Simulation summary

compound & space group & system & functional & remark & result \\
\hline
non-polar orthorhombic (Pbcn) HfO2 with Y on 6.25% of the cation sites and compensating vacancies on 1.56% of the O sites & - & clamped to the polar phase's (001) plane at -3% biaxial strain, in its own lowest orientation, one quasi-random Hf30Y2O63 cell & r2SCAN+rVV10 & - & effective number of nearest neighbors of Y 5.4; average first-shell bond length of Y 2.211 Å; effective number of nearest neighbors of Hf 5.7; average first-shell bond length of Hf 2.064 Å; effective number of nearest neighbors of O 2.9; average first-shell bond length of O 2.070 Å \\
surface reaction of hexafluoroacetylacetonate* with O* forming CF3C(O)CC(CF3)O* + OH* on the Rh(100) surface & - & hfac: hexafluoroacetylacetonate & optB88-vdW//rev-vdW-DF2 & the same calculation in rev-vdW-DF2 missed its lab check; the barrier may be too low, as DFT didn't follow the whole path & E_act vs. separately adsorbed reactants 1.22 eV \\
bulk CaO & Fm-3m & etch reaction CaO(s) + 2 Hhfac(g) → Ca(hfac)2(g) + H2O(g) & r2SCAN+rVV10 & - & ΔE_rxn per atom removed (overall reaction) -0.25 eV \\
interstitial H at the Al-terminated θ-CuAl2(001)/N-terminated WC-type TaN(0001) coincidence interface & - & area per solute 1.08 nm², supercell with 3:15 surface cells, rotation angle 15°, in-plane strains in TaN of 0.1% and -3.7% & RPBE & the same calculation in r2SCAN missed its lab check; an idealized interface, with no sites tried inside the TaN; the fracture surfaces are metastable; the conductor would break within itself first & Δ(2γ_int) per solute atom in the Rice-Wang model, solute on the TaN fracture surface (negative = embrittling) -1.03 eV \\
clean Si(001)-2×1 & - & band of the As-H stretch of AsH2 bonded to Si (the lower in wavenumber of 2 such; one mode per cell) at the reacting site after the step AsH3(g) → AsH2* + H* (at the two atoms of one dimer (bare Si and bare C)), 2.4 nm² cell & DFT-PBEsol & not checked against measurements; the product may have lower forms; rough, from few k-points & per-cell infrared absorption intensity summed over x and y in the surface plane 42 km/mol \\
monoclinic HfO2 & P21/c & C on O's site next to Sr on Hf's site, charge -1, spin 1/2, on the O site with 3 Hf at a mean 2.08 Å, about C1 symmetry, nucleus: Sr with 6 O at 2.27 to 2.48 Å, part of the defect, 2.86 Å from the atom with the most spin & r2SCAN on HSE06 geometries & - & ⁸⁷Sr quadrupolar coupling constant C_Q 70.7 MHz; spin-up minus spin-down electron count in the atom's Voronoi cell 0.001 electrons \\
HfF4(-111) facet & - & ligand transfer F* + HCl → Cl* + HF, which hands Cl to a top Hf atom (originally bonded to 6 F), surface unit cell of 1.78 nm² & rev-vdW-DF2//r2SCAN+rVV10 & r2SCAN+rVV10 missed its lab check on barriers; the barrier may be largely the molecule's release from another site & energy barrier from the adsorbed state 0.35 eV; relative energy of the transition state, with the separated reactants as zero 0.02 eV; reverse barrier from the adsorbed products 0.07 eV \\
rutile MgF2 & P42/mnm, no. 136 & Rh-for-Mg substitution & G₀W₀@r2SCAN + r2SCAN relaxation energies & less sure for a partly filled d or f shell; the host's gap may be too narrow; not converged with the cell's size; not checked against measurements & trap level E_t − E_v (0/+) 6.06 eV \\
amorphous indium gallium zinc oxide with an atomic ratio of In:Ga:Zn = 4:1:1 & - & O atom (neighbours Zn at 2.02 Å (which has 5 O), Zn at 2.03 Å (5 O), In at 2.11 Å (5 O), In at 2.26 Å (6 O)), defect-free, melt-quenched sample 7, broadened by 1 eV, energy scale aligned to the experimental peak of ZnO & r2SCAN with half a core hole & not checked against measurements; a learned potential made the glass & absolute height of the 1st of 4 peaks in the oxygen K-edge absorption spectrum 1.04 Mb; O K-edge XANES peak height (absolute cross section, 2nd of 4 peaks) 0.88 Mb; O K-edge XAS peak height (absolute cross section, 3rd of 4 peaks) 0.93 Mb; cross section at the 4th of 4 maxima in the O K-edge XANES 0.38 Mb \\
aqueous [Ce(C2H3O2)(OH)(H2O)6]²⁺ & - & tricapped trigonal prismatic, singlet, ligand bound by 2 carboxyl O; ligand, in any protonation state: acetate & ωB97M-V/SMD//B3LYP-D4 with no outer waters & - & smallest Ce–O_carboxyl WBI 0.44; max WBI(Ce–O_carboxyl) 0.47; Ce-OH bond order (Wiberg) 1.32; smallest Wiberg bond order among the Ce–OH2 bonds 0.32; highest Wiberg bond index (WBI) between Ce and a coordinated water molecule 0.36 \\
SiO2 on strained Si0.5Ge0.5(001), lattice-matched in-plane to Si & - & Si dangling bond (backed by two Si and one Ge, a centre of the Pb family) near the interface, 0.9 Å into the Si0.5Ge0.5 from interface 1, total charge 0, reaction: Si• + H2O → Si-OH + H & DFT-r2SCAN & one path at one site in one model; the bonds that change differ from those named; the released atom ends up bonded, not free; may include a change elsewhere in the stack; not checked against measurements & relative energy of the transition state (zero: separated neutral dangling bond and H2O gas molecule) 0.68 eV; E_FS − E(DB⁰) − E(H2O, gas) -0.47 eV \\
β-Si3N4(0001) (NH2: 6.0 nm⁻², NH: 6.0 nm⁻²) & - & band of the Si-N stretch of NH2 bonded to Hf and Si (the higher in wavenumber of 2 such; one mode per cell) at the reacting site before the step N-HfCl2(NH2)* + NH3 → N-HfCl(NH2)2* + HCl (earlier: HfCl4 binds at N-H and loses Cl as HCl, then NH3 replaces the grafted group's Cl with NH2, releasing HCl), 1.5 nm² supercell & DFT-PBEsol & not checked against measurements & IR intensity per cell with the field normal to the surface 49 km/mol \\
N2 on Ru(0001) + 1.9 chd/nm² precoverage & - & 1.59 nm² cell, chd: 1,3-cyclohexadiene & RPBE//rev-vdW-DF2 & the same calculation in rev-vdW-DF2 missed its lab check on clean surfaces & adsorption energy (negative values indicate binding) -0.19 eV \\
a regular Si-Si bond with added H near the interface of SiO2 on relaxed Si0.25Ge0.75(001) & - & 0.7 Å into the Si0.25Ge0.75 from interface 2 & DFT-HSE06 & one site in one model; the passivant doesn't stay bonded at the defect; the defect moves or rebonds away from this site; its rebonding leaves an atom further out short of a bond & total spin moment in charge state -1 0.00 μB; shortest bond length of the H atom, to Si, charge state -1 1.508 Å; net atomic charge on the H atom from IAO population analysis, charge state -1 -0.17 e \\
amorphous In-Ga-Zn oxide (In:Ga:Zn = 1:1:2) & - & Zn atom (neighbours O at 1.92, 2.12 and 2.13 Å; H at 1.72 Å; nearest metal Zn at 2.97 Å; 1.72 Å from the defect) at an O vacancy with one H 4.3 Å away (charge -1; as H on metal; the missing O was bonded to 2 In and 2 Zn; the metals nearest to the vacant site are In at 1.7 Å, Zn at 1.9 Å, Zn at 2.0 Å, Zn at 2.6 Å and Zn at 3.3 Å) & LAK ΔSCF on r2SCAN geometries & not checked against measurements; a learned potential made the glass; it may ionize in a larger cell; metals trap two of the electrons, and in HSE06 such forms are almost never as stable as charge +1; includes a lasting rearrangement of the glass; without the cell's charged background, about 0.2 eV higher per unit of positive charge & XPS chemical shift ΔE_b of the Zn 2p level relative to its mean in the defect-free film -0.14 eV \\
anatase TiO2 & - & Mn-for-Ti substitution, charge -1, spin 2, about D2d symmetry, nucleus: Mn with 6 O at 1.90 to 2.02 Å, part of the defect and with the most spin & DFT-HSE06 & transition-metal guests' couplings missed their lab check; the orbital term is left out, and may be large & lowest-magnitude ⁵⁵Mn principal HFCC A_ii -119 MHz; ⁵⁵Mn A-tensor principal component (middle by magnitude) -119 MHz; ⁵⁵Mn hyperfine matrix eigenvalue with the largest absolute value -220 MHz; core-polarization (CP) term of the ⁵⁵Mn isotropic HFCC -241 MHz \\
bare Ir(111) & - & ordered monolayer of the thiol C6H6S (R-SH → RS* + ½ H2, R = phenyl) & BEEF-vdW on rev-vdW-DF2 geometries & not checked against measurements; a thicker slab probably binds a little more strongly; a small difference, which magnifies errors & ΔE per added molecule (3.93 → 4.49 molecules/nm², ΔE < 0 favorable) 0.4 eV; ΔE per added molecule (4.49 → 5.24 molecules/nm², ΔE < 0 favorable) 0.3 eV \\
clean Cu2O(111) surface & - & C atom (in C3H9Si; bonded to 3 H and Si; one of 2 alike) of reacted SiMe3Cl (split into C3H9Si (on Cu and O) and Cl (on Cu)), at a coverage of 0.81/nm² & PBEsol ΔSCF on r2SCAN+rVV10 geometries & not checked against measurements; another termination may be more stable; the surface is metastable, as it has a lower form; includes a rearrangement of the slab; other products may be lower & core-level shift (CLS) of C 1s relative to the C atom with 3 H and one Si as nearest neighbors in the free Me3SiCl molecule -1.01 eV \\
bcc Fe & Im-3m & Ni on Fe's site & RPBE & - & m_loc (solute) 1.0 μB; difference in total spin moment between the defective and perfect supercells, M(defect) − M(perfect) 1.6 μB \\
low-density a-InGaZnO4 (ρ = 4.75 g/cm³) & - & O atom (bonded to 1 In, 1 Ga and 1 Zn; to 2 In, 1 Ga and 1 Zn without the defect; 3.94 Å from the defect) at an O vacancy (charge +2; the missing O was bonded to 3 In and 1 Ga; nearest metals In at 2.0 Å, In at 2.2 Å, Ga at 2.4 Å, In at 2.8 Å and Zn at 3.6 Å) & LAK on r2SCAN geometries & such values missed their lab check; a learned potential made the glass; includes a lasting rearrangement of the glass & oxygen-17 quadrupolar coupling C_Q 3.99 MHz \\
oxidative attack of H2SO5 on the Si–Si bond of SiH2F–SiH3 (a cluster representing silicon) in water & - & multi-step oxidation pathway, 3 extra explicit waters, 1 mol L⁻¹ pre-associated etchant & B3LYP-D4/C-PCM & this method missed its lab check & Gibbs free energy increase at 25 °C between the two points that define the ωB97M-V barrier 78.5 kJ/mol \\
the reaction TiCl4* → TiCl3* + Cl* on Si-terminated C54-TiSi2(111) precovered with 17.6 H per nm² & - & 1.36 nm² cell & RPBE//rev-vdW-DF2 & the layer has a lower arrangement that the search missed; the barrier may be too high, as the path starts above the reactants' lowest state; the surface itself rearranges; the search may have missed a lower arrangement of the layer; may include a further rebuilding of the surface & apparent activation barrier, referenced to the gas-phase reactant 1.37 eV \\
wurtzite GaN & P63mc & In on Ga's site next to Si on Ga's site, charge +1, C1 symmetry, local vibrational mode: the highest of 7, mainly a stretch of N-Si & DFT-r2SCAN & - & harmonic frequency 809 cm^-1; ω_harm (defect ²⁸Si → ³⁰Si) 804 cm^-1; harmonic frequency ω with nitrogen-15 substituted for one nitrogen-14 atom at a distance of 1.76 Å from the defect's silicon 792 cm^-1 \\
monoclinic ZrO2 & - & Pd-for-Zr substitution, charge -3, spin 1/2, about C1 symmetry, nucleus: O with 3 Zr at 2.06 to 2.20 Å and 1 Pd at 2.12 Å, 2.12 Å from the atom with the most spin & r2SCAN on HSE06 geometries & - & quadrupolar coupling constant χ of oxygen-17 -1.16 MHz; spin-up minus spin-down electron count in the atom's Voronoi cell 0.040 electrons \\
LaF3(0001) facet & - & ligand transfer F* + MoO2Cl2 → Cl* + MoO2FCl, which hands Cl to a top La atom (originally bonded to 9 F), surface unit cell of 1.33 nm² & RPBE//r2SCAN+rVV10 & r2SCAN+rVV10 missed its lab check on barriers; a higher saddle may lie on the way; a lower path may exist & energy barrier from the adsorbed state 0.27 eV; relative energy of the transition state, with the separated reactants as zero 0.35 eV \\
cleavage of SiH3CH3* into SiH2CH3* and H* on the (100) face of Co/Si-terminated CoSi predosed with 1.3 iPr-amd per square nanometre & - & 1.56 nm² cell, iPr-amd: N,N'-diisopropylacetamidinate & r2SCAN+rVV10//rev-vdW-DF2 & the same calculation in rev-vdW-DF2 missed its lab check on clean surfaces' barriers; the slab's lower magnetic state isn't used; the clean surface's cell may differ in width & ΔE_TS relative to the clean surface (gas-phase reference for both) 0.06 eV \\
the aqueous cleavage of the Y-O bond of Y(OH)2(H2O)-OSi(OH)3 (a cluster model of a silicate of Y) by water & - & 3 further explicit waters, in pure water, hydrolysis & ωB97M-V/SMD//B3LYP-D4 & this method missed its lab check; includes the metal's uptake of water; the metal may hold too few waters; forms with a further bridge, which can be much lower, were left out & classical barrier height for Y–O bond rupture relative to separated reactants -74.0 kJ/mol \\
tetragonal GeO2 & - & complex formed by a N-for-O substitution and a N-for-O substitution, charge +1, spin 1/2, about C1 symmetry, nucleus: Ge with 5 O at 1.84 to 1.93 Å and 1 N at 1.93 Å, 1.93 Å from the atom with the most spin & r2SCAN on HSE06 geometries & this charge is never the stable one; the sign means little, as η is near 1 & e²qQ/h of ⁷³Ge -26.8 MHz \\
the reaction HF* → F* + H* on Al-terminated D023-ZrAl3(110) & - & - & harmonic transition-state theory on RPBE//rev-vdW-DF2 & - & log10(k_f/s⁻¹) at 200 °C 11.5; log10(k_f/s⁻¹) at 300 °C 11.6; log10(k_f/s⁻¹) at 400 °C 11.7; log10 k_b (s⁻¹ per site, unit coverages) at 300 °C -2.9; log10 of the reactive sticking coefficient at 300 °C -2.1 \\
Mo(110) (clean) & - & band of the symmetric Mo-C stretch of CH3 bonded to three Mo (one mode per cell) at the reacting site before the step Me* + H* → CH4 (earlier: CH4 dissociates at a bond to H), 1.1 nm² supercell & rev-vdW-DF2 & - & average interatomic distance in the bonds that stretch 2.346 Å \\
bare cubic TaN(100), distorted & - & surface Ta atom (bonded to 5 N, and to O of the adsorbate; 0.6 Å below the adsorbate-free surface's top heavy atom; one of 3 alike) beside intact adsorbed Si(OEt)4, coverage 0.65 per nm² & PBEsol ΔSCF on r2SCAN+rVV10 geometries & its lab check passed, but had no case like this; the thin slab distorts; the surface is metastable, as it has a lower form; the slab is probably too thin, so it may be 0.4 eV off & tantalum 4f7/2 core-electron binding energy shift (ΔCEBE) from the same level in the substrate -0.10 eV \\
cubic GaAs & - & complex formed by a Si-for-As substitution and a Te-for-As substitution, charge 0, atom: Ga with 1 Si at 2.36 Å, 2 As at 2.44 Å and 1 Te at 2.71 Å, 2.4 Å from the defect & r2SCAN ΔSCF & such values missed their lab check, which had only other elements; one k-point can split like atoms by about 0.3 eV & Ga 2p core-level shift relative to the perfect crystal -0.14 eV; initial-state Ga 2p binding-energy shift with respect to the pristine crystal -0.10 eV; final-state contribution to the Ga 2p core-level shift relative to the perfect crystal -0.04 eV \\